DFT results

Within DFT-r2SCAN, Sn2TeI2 (R-3m) is found to have an electronic permittivity of 11.49.
NaAuF4 (P4/mbm) was studied in DFT-r2SCAN, where its electronic permittivity equals 2.40, its lowest optical vibration equals 49 cm⁻¹, its highest vibration at Γ, with the longitudinal shift equals 624 cm⁻¹ and its frequency of Na in step with its own copies equals 154 cm⁻¹.